Calculated properties

BaBiBS₄(100) slab in C2/m, No. 12, top layer S, then Bi, from the bulk band edges by r2SCAN => ionization energy 5.5 eV
2H-CuAlO₂(101̄0) slab, top layer CuO₂, then 2 Al, from the bulk band edges by r2SCAN => ionization energy 5.3 eV
LaAg₂InF₈(101) slab in P2/m, No. 10, top layer F, then F and 2 F, from the bulk band edges by r2SCAN => ionization energy 7.1 eV
ordered Sc₀.₁₂₅Ga₀.₈₇₅N(021) slab in Cm, No. 8, top layer ScGa₃N₄, then Ga₄N₄, from the bulk band edges by r2SCAN => ionization energy 5.2 eV
α-La₂S₃(101) slab, top layer La (out of LaS), then S (out of LaS) and S, from the bulk band edges by r2SCAN+rVV10 => ionization energy 4.8 eV
BeSnSb₂(101) slab in I4̄2d, No. 122, top layer Sn, then Sb, from the bulk band edges by r2SCAN+rVV10 => ionization energy 4.5 eV
In2GeSe4 in C2/m, (100) surface, ending in half a plane of Ge over Se, from the bulk band edges by r2SCAN+rVV10 => ionization energy 4.9 eV
Ba₂YFe₃O₈(102) slab in P4/mmm, No. 123, top layer half a layer of FeO, then Ba, from the bulk band edges by HSE06 => ionization energy 5.1 eV
CsTh₂(PO₄)₃(201̄) slab in C2/c, No. 15, top layer O, then O and O, from the bulk band edges by HSE06 => ionization energy 8.0 eV
CuGaTeSe in Cc, (010) surface, ending in Cu over GaTeSe, from the bulk band edges by HSE06 => ionization energy 5.4 eV
K2S3 in Cmc21, (010) surface, ending in K over K and 2 S, from the bulk band edges by r2SCAN+rVV10 => ionization energy 3.2 eV
K₆Na₃AlSb₄(101̄0) slab in P6₃/mmc, No. 194, top layer 2 Sb, then 2 K, from the bulk band edges by HSE06 => ionization energy 4.0 eV